{"compound": "tetragonal Ta2NbMo3", "space_group": "P4/mmm, tetragonal", "system": "neutral tantalum vacancy, 24-atom host supercell, chemical potentials taken from the elemental phases", "method": "GGA-PBEsol", "E_f [eV]": 4.9}
{"compound": "ScPt7", "space_group": "Fm-3m", "system": "neutral Pt vacancy (next to 10 Pt and 2 Sc), 32-atom cell, Pt-rich", "method": "r²SCAN", "E_f [eV]": 1.2}
{"compound": "InAl9Sb10", "space_group": "P1", "system": "neutral Al vacancy (site 3 of 9), 40-atom cell, from the pure elements", "method": "GGA-PBEsol", "remark": "doubtful", "E_f [eV]": 2.4}
{"compound": "InGaN2", "space_group": "R3m", "system": "neutral N vacancy (next to 3 Ga and 1 In), 28-atom cell, from the pure elements", "method": "r²SCAN", "E_f [eV]": 2.9}
{"compound": "cubic La5Ru3Al2", "space_group": "I213, cubic", "system": "neutral lanthanum vacancy (16-fold site), 40-atom host supercell, chemical potentials taken from the elemental phases", "method": "r2SCAN+D3(BJ)", "E_f [eV]": 3.0}
{"compound": "rock-salt indium nitride", "space_group": "Fm-3m, cubic", "system": "neutral fluorine in an interstitial position, 32-atom host supercell, chemical potentials taken from the elemental phases", "method": "r2SCAN+rVV10", "E_f [eV]": 1.8}
{"compound": "orthorhombic SrAg2InGa", "space_group": "Imm2, orthorhombic", "system": "neutral silver-on-indium antisite, 25-atom host supercell, chemical potentials taken from the elemental phases", "method": "GGA-PBEsol", "E_f [eV]": 0.5}
{"compound": "tetragonal K3SiF7", "space_group": "P4/mbm, tetragonal", "system": "neutral fluorine vacancy (3-fold site), 44-atom host supercell, chemical potentials taken from the elemental phases", "method": "GGA-PBEsol", "E_f [eV]": 6.2}
{"compound": "orthorhombic LaPSe", "space_group": "Pnma, orthorhombic", "system": "neutral selenium vacancy, 24-atom host supercell, chemical potentials taken from the elemental phases", "method": "MS1", "remark": "doubtful: it includes the strain energy of another functional's geometry", "E_f [eV]": 2.8}
{"compound": "hexagonal MnFe2Ni", "space_group": "P-6m2, hexagonal", "system": "neutral iron-on-nickel antisite, 36-atom host supercell, chemical potentials taken from the elemental phases", "method": "GGA-PBEsol", "remark": "doubtful", "E_f [eV]": -0.1}
{"compound": "Hf3TaS2Se6", "space_group": "P2/m", "system": "neutral Se vacancy (next to 1 Hf and 2 Ta), 36-atom cell, from the pure elements", "method": "HSE06+D3(BJ)", "remark": "doubtful: it includes the strain energy of another functional's geometry", "E_f [eV]": 2.8}
{"compound": "Fr4AuBr3", "space_group": "Cmmm", "system": "neutral Br vacancy (site 2 of 2), 32-atom cell, from the pure elements", "method": "r2SCAN+rVV10", "E_f [eV]": 4.4}
{"compound": "tetragonal Ca2AgAl7", "space_group": "P4mm, tetragonal", "system": "neutral carbon in an interstitial position, 40-atom host supercell, chemical potentials taken from the elemental phases", "method": "GGA-PBEsol", "E_f [eV]": 2.2}
{"compound": "triclinic CdSb6S8I4", "space_group": "P-1, triclinic", "system": "neutral sulfur self-interstitial, 38-atom host supercell, chemical potentials taken from the elemental phases", "method": "SevenNet-0 (machine-learned potential)", "E_f [eV]": 0.5}
{"compound": "WMo3S2Te6", "space_group": "Imm2", "system": "neutral Te vacancy (next to 3 Mo), 24-atom cell, from the pure elements", "method": "rVV10", "remark": "doubtful: the cell isn't fully relaxed", "E_f [eV]": 2.7}
{"compound": "trigonal Ge4Si5C3", "space_group": "P3m1, trigonal", "system": "neutral silicon vacancy (site 2 of 5), 48-atom host supercell, chemical potentials taken from the elemental phases", "method": "MACE-MPA-0 (machine-learned potential)", "E_f [eV]": 2.8}
{"compound": "orthorhombic WTiIr2O8", "space_group": "Cmm2, orthorhombic", "system": "neutral iridium vacancy (site 2 of 2), 24-atom host supercell, chemical potentials taken from the elemental phases", "method": "LAK", "remark": "doubtful: it includes the strain energy of another functional's geometry", "E_f [eV]": 0.9}
{"compound": "Y4ZnN3", "space_group": "P63/mmc", "system": "neutral N vacancy (site 1 of 2), 48-atom cell, from the pure elements", "method": "r2SCAN+D3(BJ)", "remark": "doubtful: it includes the strain energy of another functional's geometry", "E_f [eV]": 4.3}
{"compound": "rhombohedral MgTi2Pd4Zn", "space_group": "R-3m, rhombohedral", "system": "neutral titanium vacancy, 32-atom host supercell, chemical potentials taken from the elemental phases", "method": "r²SCAN", "E_f [eV]": 1.9}
{"compound": "orthorhombic MgZn2Te3", "space_group": "Cmc21, orthorhombic", "system": "neutral magnesium-on-zinc antisite (site 1 of 2), 24-atom host supercell, chemical potentials taken from the elemental phases", "method": "r2SCAN+D3(BJ)-ATM", "E_f [eV]": -0.9}
{"compound": "triclinic In6GaNAs6", "space_group": "P1, triclinic", "system": "neutral arsenic-on-indium antisite (site 3 of 6), 42-atom host supercell, chemical potentials taken from the elemental phases", "method": "GGA-PBEsol", "E_f [eV]": 1.5}
{"compound": "In8As7Sb", "space_group": "R3", "system": "neutral As-on-In antisite (site 1 of 4), 32-atom cell, from the pure elements", "method": "MS0", "remark": "doubtful: it includes the strain energy of another functional's geometry", "E_f [eV]": 1.0}
{"compound": "triclinic Mo2NiAl9", "space_group": "P1, triclinic", "system": "neutral aluminum vacancy (site 4 of 5), 36-atom host supercell, chemical potentials taken from the elemental phases", "method": "GGA-PBEsol", "E_f [eV]": 1.9}
{"compound": "tetragonal GeSi3", "space_group": "P-4m2, tetragonal", "system": "neutral silicon vacancy (site 5 of 5), 48-site supercell, μ_Si at the Si-rich limit", "method": "LDA", "remark": "doubtful: it includes the strain energy of another functional's geometry", "E_f [eV]": 2.7}
{"compound": "orthorhombic ZrMoSi4C6", "space_group": "Pmm2, orthorhombic", "system": "neutral carbon-on-silicon antisite (site 3 of 4), 48-atom host supercell, chemical potentials taken from the elemental phases", "method": "GGA-PBEsol", "E_f [eV]": 4.0}
{"compound": "zinc-blende lithium chloride", "system": "neutral chlorine vacancy, 54-site supercell, μ_Cl at the Cl-rich limit", "method": "r2SCAN+D3(BJ)", "E_f [eV]": 5.2}
{"compound": "trigonal MoSeTe", "space_group": "P-3m1, trigonal", "system": "neutral tellurium-on-selenium antisite (site 1 of 2), 36-atom host supercell, chemical potentials taken from the elemental phases", "method": "PET-OMat-S (machine-learned potential)", "remark": "doubtful: it includes the strain energy of another functional's geometry", "E_f [eV]": 0.6}
{"compound": "PaP2", "space_group": "P4/nmm", "system": "neutral Pa vacancy, 24-atom cell, P-rich", "method": "rMS-RPBEl", "remark": "doubtful: it includes the strain energy of another functional's geometry", "E_f [eV]": 2.4}
{"compound": "orthorhombic La2RuFeSi4", "space_group": "Amm2, orthorhombic", "system": "neutral ruthenium-on-iron antisite, 32-atom host supercell, chemical potentials taken from the elemental phases", "method": "r²SCAN", "remark": "doubtful: it includes the strain energy of another functional's geometry", "E_f [eV]": -1.3}
{"compound": "monoclinic TiMnO4", "space_group": "P2/c, monoclinic", "system": "neutral titanium vacancy, 24-atom host supercell, chemical potentials taken from the elemental phases", "method": "HSE", "remark": "not the ground state; doubtful: it includes the strain energy of another functional's geometry", "E_f [eV]": 15.4}
{"compound": "monoclinic Ta2Nb4CN5", "space_group": "C2/m, monoclinic", "system": "neutral carbon-on-nitrogen antisite (next to 5 Nb and 1 Ta), 36-atom host supercell, chemical potentials taken from the elemental phases", "method": "r²SCAN", "E_f [eV]": 1.3}
{"compound": "orthorhombic Cs2MgPb", "space_group": "Cmcm, orthorhombic", "system": "neutral cesium vacancy, 32-atom host supercell, chemical potentials taken from the elemental phases", "method": "GGA-PBEsol", "E_f [eV]": 1.2}